First-principles data

compound  method  remark  thermochemical threshold energy at 0 K [eV]
gas-phase reaction e + WH2Cl3 → WH2Cl2 + Cl⁺ + 2e  ωB97M-V//ωB97X-D3(BJ)  not checked against measurements; a structure keeps a stray imaginary mode  16.47